First-principles data

Q: What does PBE0-D3(BJ)/SMD//B3LYP-D4 give for the aqueous cleavage of the B-O bond of B(OH)2-OPO(OH)2 (a cluster model of borophosphosilicate glass) by water (helped by H3PO4) (3 further explicit waters, etchant at 1 mol/L, associative path) (remark: this method missed its lab check; the change with temperature is unreliable)?
A: The log10 of the Eyring rate constant per bond (s⁻¹) at 80 °C and 1 M etchant is 7.6.

Task: estimate the HSE06 on r2SCAN+rVV10 geometries result for wurtzite AlN co-doped with Ca (8.33% of cation sites) and Ti (8.33% of cation sites) ((0001) film at -1% biaxial strain, one quasi-random Al40Ca4Ti4N48 cell, lowest unconstrained path found for polarization reversal in 48 formula units).
Answer: calculated band gap (at the transition state) 2.83 eV

Task: estimate the PBEsol ΔSCF on r2SCAN+rVV10 geometries result for a C atom (in C5H16NSi, which has no bond to the surface; bonded to 3 H and Si; C-Si 1.86 Å) of reacted SiMe3(NMe2) (turned into C5H16NSi (with H from the slab, with no bond to the surface)) on SiO2(10-10) (α-quartz) hydroxylated with 7.6 vicinal silanols per nm² (coverage 0.76 per nm²) (remark: not checked against measurements; other products may be lower).
Answer: ΔBE(C 1s) vs. C bonded to 3 H and 1 Si in Me3SiNMe2(g) 1.24 eV

Task: estimate the HSE06 ΔSCF on r2SCAN+rVV10 geometries result for a surface Zn atom (bonded to 3 O, and to N of the adsorbate; 0.1 Å above the adsorbate-free surface's top heavy atom; one of 2 alike) beside the adsorbed product of the step N2H4 → NHNH2* + H* (N2H4 dissociates at a bond to H) on bare wurtzite ZnO(10-10) surface (coverage 0.75 per nm²) (remark: the product may have lower forms).
Answer: Zn 2p3/2 core-level shift with respect to the substrate line 0.01 eV